Calculated properties

DFT-r2SCAN predicts that Ir2PtAl3 [P4/mmm, tetragonal] (on the lattice of Co2PtAl3) has a bulk modulus of 384 GPa.
DFT-HSE06 predicts that Mg2SnSiAs4 [I-42m] has a calculated smallest direct gap of 0.803 eV.
DFT-PBEsol gives KAlSe2 [I-42d, tetragonal] (at 6 GPa) a calculated energy gap of 2.57 eV.
CHGNet 0.3.0 (machine-learned potential) predicts that calcium hydride fluoride (CaHF) [Pmmn, orthorhombic] has a V/N of 13.8 Å³ per atom.
SCAN predicts that FePt6Au [P4/mmm] (remark: doubtful) has a N(E) within ~0.2 eV of EF of 0.720 states/eV per atom and an electron spin polarization in an energy window around EF of -1.33 %.
HISS gives barium nickelate (BaNiO3) [P6_3mc, hexagonal] (remark: doubtful) a calculated energy gap of 4.00 eV.
optB88-vdW gives InSbSSe2 [P3m1, trigonal] a hole effective mass mh* harmonically averaged over directions of 0.512 m0.
DFT (LDA) gives NbNi2Cu3Al2 [P3m1, trigonal] a calculated energy gap of 0.00 eV.
DFT-r2SCAN gives Ba3SrTi4O10 [I4/mmm, tetragonal] an E_form of -3.14 eV atom⁻¹.
DFT-PBEsol predicts that GeSc2Te4 [I-4m2, tetragonal] has a V/N of 27.8 Å³ per atom.
PET-OMat-S (machine-learned potential) gives Ti4RuFe3 [I4/mmm, tetragonal] (I4/mmm order with 42% unlike pairs) an energy per atom referenced to the P4/mmm atomic arrangement of 4.809 meV per atom.
DFT-PBEsol gives uranium antimonide (USb) [P6_3/mmc, hexagonal] (started as NiAs type) a bulk modulus of 72 GPa. As measured, USb (Fm-3m) has a bulk modulus of 73 GPa.
DFT-PBEsol predicts that Al3PAsSb [P3m1, trigonal] has an average electron effective mass of 0.33 m0.
DFT-r2SCAN gives Na2MgCl2Br2 [Cmmm, orthorhombic] an E_form of -2.00 eV atom⁻¹.
DFT-PBEsol gives Mg4Zn3O7 [R-3m, rhombohedral] (R-3m order with 43% unlike pairs) a calculated energy gap of 2.72 eV.
r²SCAN+D3(BJ) predicts that CuAgC8P6 [Cm, monoclinic] has a ρ_calc of 2.500 g/cm^3, an avg. NN distance rNN of 1.579 Å, a lattice parameter a of 12.89 Å, a c of 6.684 Å, a β (conventional cell) of 120.1 deg and an average P-site bond length (first coordination sphere) of 1.569 Å.
mBEEF predicts that Hf3Te4 [C2/m] (at 4.5 GPa) has a N(E) within ~0.2 eV of EF of 0.415 states/eV per atom.
DFT-HSE06 predicts that Rb3K2LiAs2 [R-3m, rhombohedral] has an average electron effective mass of 0.16 m0.
PBE0-1/3 gives AgAuBr4 [C2/m, monoclinic] a photon energy at which the absorption coefficient reaches 10 μm⁻¹ of 2.544 eV, a reflectivity at 589 nm of 23.80 %, a real part of the complex refractive index at 589 nm of 2.905, an extinction coefficient k at 589 nm of 0.000, a real part of the complex refractive index at 193 nm of 2.028 and an extinction coefficient k at 193 nm of 0.348.
r²SCAN+D3(BJ) gives InSb2Se4 [Cm] (R3m order) a N(E) within ~0.4 eV of EF of 0.371 states/eV per atom and a relative energy vs. the C2/m ordering with 40% heteroatomic pairs of 15.70 meV per atom.
MACE-MPA-0 (machine-learned potential) gives La2CoCuSi4 [Amm2] (remark: without LO-TO splitting) a maximum zone-center phonon frequency (no LO-TO splitting) of 344 1/cm.
r²SCAN+rVV10 gives C6H9BrN2Se2 [C2/c, monoclinic] (remark: doubtful) a hole effective mass mh* harmonically averaged over directions of 3.092 m0.
r²SCAN+D3(BJ) predicts that C14H24Ge2 [C2/m, monoclinic] (remark: doubtful: the cell isn't fully relaxed) has a V/N of 9.8 Å³ per atom.
HSE06+D3(BJ) gives Sn3TiTeSe7 [Cm, monoclinic] (remark: doubtful) a calculated energy gap of 0.29 eV.